Sr2MgPbTe4 (space group P2/m, monoclinic)
functional: GW (G0W0@PBEsol)
calculated lowest direct bandgap: 2.620 eV